First-principles data

crystal & symmetry & theory & remark & mixing energy relative to CdSnBi2 and CdPbBi2 in the I-42d structure [meV atom⁻¹] \\
\hline
Cd2SnPbBi4 & I-4 & WC & doubtful: it includes the strain energy of another functional's geometry & -0.113 \\